First-principles data

r²SCAN predicts that perovskite ScYO3 has a volume per atom of 12.2 A^3/atom.

r2SCAN+rVV10 predicts that Ag2SiS3 in P21/c has a theoretical Eg of 1.82 eV.

r²SCAN gives MoZnN2 in P63mc a net spin moment of 0.00 μB/atom.

HSE gives ZrAl2Y2Ba5O13 in P63/mmc a theoretical minimum direct band gap of 3.94 eV.